{"formula": "Pd₃₂Ga₃Te₉", "sg": "R3, rhombohedral", "xc": "r2SCAN", "shear modulus of elasticity [GPa]": 28, "modulus of elasticity [GPa]": 79}
{"formula": "Zr₂Ge", "sg": "P6̄2m, hexagonal", "xc": "r2SCAN", "mass per unit volume [g/cm3]": 6.94, "decomposition energy (negative if stable) [meV atom⁻¹]": 28, "atomisation energy per atom [eV atom⁻¹]": 5.87, "electronic DOS g(E_F) [per eV per atom]": 0.52}
{"formula": "barite-type RbClO₄", "measured": "formation enthalpy = -103.87 kcal/mol (298 K)", "xc": "r²SCAN+rVV10", "ΔE_f [eV atom⁻¹]": -0.78}
{"formula": "InGeTe₃", "sg": "P3̄1m, trigonal", "case": "(101̄3) surface", "xc": "r2SCAN", "surface energy σ [J/m^2]": 0.11}
{"formula": "YPdAl", "sg": "Pnma", "xc": "r2SCAN", "K_0 [GPa]": 103}
{"formula": "ZnIn₅O₈", "sg": "F4̄3m, cubic", "case": "(211) surface", "xc": "r2SCAN", "surface energy σ [J/m^2]": 0.87}
{"formula": "K₅Sb₂P₂", "sg": "C2/m, monoclinic", "xc": "r2SCAN", "ΔE_f [eV atom⁻¹]": -0.55}
{"formula": "chalcopyrite CdGeP₂", "xc": "PBEsol, with HSE06's band energies", "μ(m*_DOS/m_0)^(3/2) for holes [cm2/V·s]": 110, "hole mobility perpendicular to the c axis in a tetragonal, trigonal or hexagonal crystal [cm2/V·s]": 400}
{"formula": "Mg2ZnTe2S", "sg": "Cmc21", "xc": "r2SCAN", "highest principal lattice thermal conductivity (LTC) at 300 K from an r2SCAN phonon BTE calculation [W m-1 K-1]": 7.23}
{"formula": "Ba₂BiInS₅", "sg": "Cmc2₁, orthorhombic", "xc": "r2SCAN", "r2SCAN-BTE κ_l ∥ a at 300 K [W m-1 K-1]": 2.35, "BTE-calculated b-direction phonon thermal conductivity κ_ph at 300 K in r2SCAN [W m-1 K-1]": 0.82, "lattice thermal conductivity along [001] at 300 K obtained by solving the BTE with r2SCAN force constants [W m-1 K-1]": 0.93, "phonon mean-free-path at a normalised accumulated thermal conductivity of 0.5 at 300 K (Peierls–Boltzmann equation, r²SCAN) [nm]": 16.7, "average lattice thermal conductivity κ_L at 300 K without isotope scattering (Boltzmann transport equation, r2SCAN) [W m-1 K-1]": 1.37, "four-phonon contribution to the total scattering rate of heat-carrying phonons at 300 K (BTE, r2SCAN) [%]": 10.6}
{"formula": "Ge2TeSe2", "sg": "Cc", "xc": "Boltzmann equation in r²SCAN+rVV10", "proportion of κ_L due to wave-like phonon tunnelling at 300 K (Boltzmann equation, r2SCAN) [%]": 20.02, "max/min LTC anisotropy at 300 K (DFT-r2SCAN + BTE)": 1.08, "300 K lattice thermal conductivity (LTC) in the lowest-κ direction from r2SCAN Boltzmann transport calculations [W m-1 K-1]": 0.42, "mean fractional phonon linewidth at T = 300 K from r²SCAN Boltzmann transport calculations [%]": 3.51, "lattice thermal conductivity (κ_xx + κ_yy + κ_zz)/3 at 300 K (r2SCAN, BTE) [W m-1 K-1]": 0.43}
{"formula": "RbAuTe", "sg": "P63/mmc", "xc": "r²SCAN+rVV10", "mass per unit volume [g/cm3]": 6.89, "decomposition energy (negative if stable) [meV atom⁻¹]": -51, "atomisation energy per atom [eV atom⁻¹]": 3.10, "electronic DOS g(E_F) [per eV per atom]": 0.02}